Calculated properties

Ba2SrGe2 (Pm) (no spin) was studied in r²SCAN, where its theoretical density equals 4.79 g/cm^3, its atomization energy per atom equals 3.36 eV per atom and its DOS(EF) equals 0.147 per eV per atom.
KNaTi₂Te₄ (P2/c, no. 13) (double counting: fixed, bands: r2scan, kelvin: 600) was studied in r2SCAN+DMFT at 600 K with a fixed double counting, where its magnetic-ion character at the poorer band edge in DMFT, set to 0 if gapless or if a wide band determines the gap equals 0.00 %.